DFT results

Calculations on Mg23HgZn8Te32 [P-42m] with HSEsol yield a computed band gap of 2.62 eV.